DFT results

With r²SCAN, we obtain for a free-standing 0.83 nm thick (110) film of PtAl2 (Fm-3m) (4 atomic layers) a density of states at the Fermi level of 0.397 states/(eV atom).
Calculations on a self-supporting film (orientation (111), thickness 0.87 nm) of titanium disilicide (TiSi2) (Fddd, #70) (a < b < c setting, 14 atomic layers, Si-terminated on both faces with the cut 0.28 Å above the next Si layer, ordered O adlayer of 4.4 atoms/nm² on the top face) with RPBE on rescaled r2SCAN geometries (remark: partly reconstructed from the ideal cut) yield a N(EF) per atom of the conductor of 0.536 states/(eV atom).